First-principles data

* InGaZnO4 with an amorphous structure, Zn atom (bonded to 4 O; 3.93 Å from the defect) at an O vacancy holding one H (charge +1; as H on metal; the missing O was bonded to 1 Ga and 3 Zn; nearest metals Zn at 1.8 Å, Zn at 1.9 Å, Zn at 2.6 Å, Ga at 3.0 Å and In at 3.4 Å): HSE06 on r2SCAN geometries (remark: such values missed their lab check; a learned potential made the glass) nuclear quadrupole coupling constant C_Q of ⁶⁷Zn -13.2 MHz